Calculations on a neutral Si vacancy (next to 3 Ge and 1 Si) in ordered Ge0.25Si0.75 [P3m1] (36-atom simulation cell, Ge-rich chemical potentials) with rSCAN (remark: doubtful: it includes the strain energy of another functional's geometry) yield an E_form of 2.84 eV.
With rev-vdW-DF2, we obtain for a neutral Se-on-Te antisite in HfSeTe [P3m1] (27-atom supercell, referenced to the pure elements) an E_form of -0.76 eV.
Calculations on a neutral As vacancy (next to 1 Al and 3 Ga) in GaAlAs2 [P3m1] (under +2.4% of biaxial strain in the (0001) plane, 32-atom cell, from the pure elements) with PBEsol+D3 (remark: doubtful: it includes the strain energy of another functional's geometry) yield an E_form of 3.47 eV.
Calculations on a neutral interstitial H atom in LAO (LaAlO3) [Imma] (40-atom supercell, referenced to the pure elements) with DFT-r2SCAN (remark: doubtful: it includes the strain energy of another functional's geometry) yield an E_form of 3.69 eV.
With DFT-PBEsol, we obtain for a neutral Nb vacancy in TiNbC2 [R-3m] (28-atom supercell, referenced to the pure elements) an E_form of 6.69 eV.
Calculations on a neutral Si vacancy (next to 2 Co and 2 Ni) in CoNi2Si6 [Immm] (36-atom supercell, referenced to the pure elements) with DFT-PBEsol yield an E_form of 2.05 eV.
Calculations on a neutral interstitial H atom in hieratite (potassium fluorosilicate) (36-atom supercell, referenced to the pure elements) with PBE+D3(BJ) (remark: doubtful: it includes the strain energy of another functional's geometry) yield an E_form of 2.44 eV.
Calculations on a neutral Ge-on-Si antisite (site 2 of 5) in GeSi5N8 [Pm] (28-atom cell, from the pure elements) with DFT-PBEsol yield an E_form of 2.61 eV.